crystal; space group; method; remark; energy of mixing ΔE_mix (reference states: SrTiO3 and BaTiO3, both in space group I4/mcm) [meV atom⁻¹]
BaSrTi2O6; Fm-3m; r2SCAN; doubtful: the cell and its end members may not have kept one structure; 7.845